Calculated properties

- Ni-for-Al substitution at the metastable form of the commensurate interface of RuAl(110) with O-terminated low-quartz SiO₂(0001), most stable site, one solute atom per 1.26 nm², matched at 10:6 surface cells, rotated by 0°, SiO2 strained by 1.1% and -1%: r²SCAN (remark: an idealized interface, with no sites tried inside the SiO2; the partner has distorted; the clean interface may be only metastable; the host has moments that may be an artifact; the interface was relaxed in a higher electronic state) minimum Ni-Al distance from the solute 2.39 angstrom, minimum Ni-Ru distance from the solute 2.54 angstrom, minimum Ni-O distance from the solute 3.07 angstrom, Bader charge on the Ni solute atom -0.43 e, on-site moment of the Ni solute by Hirshfeld population analysis 0.33 μ_B, V_Vor(Ni solute) 13.3 Å3